{"formula": "tetragonal Sr₂Ca₂SbBiO", "sg": "I4mm, no. 107", "xc": "HSE", "lattice constant a [Å]": 4.807, "lattice constant c [Å]": 17.12}
{"formula": "tetragonal Ca₂AsH", "sg": "P4/nmm, no. 129", "xc": "HSE", "lattice constant a [Å]": 4.415, "lattice constant c [Å]": 8.219, "density [g/cm³]": 3.235, "mean distance to the nearest neighbour [Å]": 2.441, "shortest distance between two atoms [Å]": 2.223}